DFT results

formula & space group & functional & remark & formation enthalpy [eV atom⁻¹] & measured \\
\hline
NaLaHf2O6 & R3 & vdW-DF-C09 & doubtful: it includes the strain energy of another functional's geometry & -3.61 & - \\
Zr4Hf & I4/m & GGA-PBEsol & - & 0.04 & - \\
MoMgS4 & P2/c & LDA & - & -0.74 & - \\
CdPbNa2Cl6 & R3 & r2SCAN+rVV10 & doubtful: it includes the strain energy of another functional's geometry & -1.68 & - \\
Hg2Cd3Se3Te2 & Cm & WC & doubtful: it includes the strain energy of another functional's geometry & -0.37 & - \\
YSI & Pmmn & rVV10 & - & -2.08 & - \\
ZrAlZn & I4mm & N12 & - & -0.26 & - \\
NaSrN & Cmcm & GGA-PBEsol & - & 0.02 & - \\
ScLaSe3 & Pnma & r²SCAN & - & -2.19 & - \\
AlGaCu & I4mm & r²SCAN & - & -0.02 & - \\
Zr2BS & P63/mmc & GGA-PBEsol & - & -1.30 & - \\
InKS & Cmcm & r²SCAN & - & -0.97 & - \\
ZnPt2Sc3 & P4/mmm & PET-OMat-S (machine-learned potential) & - & -0.97 & - \\
Pd2LaSrP2 & P-3m1 & r²SCAN & - & -1.31 & - \\
Hf5Ni3 & P4/mmm & PET-OMat-S (machine-learned potential) & - & -0.34 & - \\
sodium metagallate & R-3m & HSE & doubtful: it includes the strain energy of another functional's geometry & -1.61 & - \\
Hf3S4Se2 & Cm & LDA & - & -1.71 & - \\
Zn3Pd3ScMg5 & Imm2 & vdW-DF-cx & doubtful: it includes the strain energy of another functional's geometry & -0.44 & - \\
Sn2SSe & R-3m & LDA & - & -0.48 & - \\
ZnAu2Al & P4/mmm & PET-OMat-S (machine-learned potential) & doubtful: it relaxed to a cell whose proportions differ from the given one's by over 8% & -0.27 & - \\
ZrS2 & Fd-3m & r²SCAN & - & -1.80 & ZrS2 (hexagonal, P-3m1): formation enthalpy = -577.4 kJ/mol (298 K) \\
Mg2BN2Cl & C2/c & GGA-PBEsol & - & -1.24 & - \\
PtNaRbC2 & P3m1 & TM & - & 0.08 & - \\
Zr4SSe7 & P3m1 & rVV10 & - & -1.36 & - \\
In2ZnS2TeSe & P1 & r²SCAN & - & -0.72 & - \\
SrN3Cl & P21/m & RPA@r2SCAN & - & -0.89 & - \\
GaBiO2S & P4mm & r2SCAN+D3(BJ) & - & -1.40 & - \\
Pt3STe3Se2 & R3 & r²SCAN & doubtful: it includes the strain energy of another functional's geometry & -0.41 & - \\
SrZrO2Te & P4mm & LDA & - & -2.83 & - \\
BeCd4S4Se & R3m & SG4 & - & -0.54 & - \\
Zn4S2SeTe & C2/m & GGA-PBEsol & - & -0.39 & - \\
Ti2Se & P63/mmc & GGA-PBEsol & - & -0.78 & - \\